First-principles data

pristine (010) facet of β-phase Ga₂O₃, surface Ga atom (bonded to 3 O, and to Cl of the adsorbate; 0.1 Å below the adsorbate-free surface's top heavy atom; Ga-O 1.76 to 1.87 Å, Ga-adsorbate Cl 2.41 Å; one of 2 alike) beside reacted SiHCl3 (split into Cl2HSi (on Ga and O) and Cl (on Ga)), coverage 0.73 × 10¹⁴ cm⁻²
functional: PBEsol ΔSCF on r2SCAN+rVV10 geometries
remark: its lab check passed, but had no case like this; the surface is metastable, as it has a lower form; other products may be lower
Ga 2p3/2 chemical shift referenced to the substrate's own Ga 2p3/2 line: 0.20 eV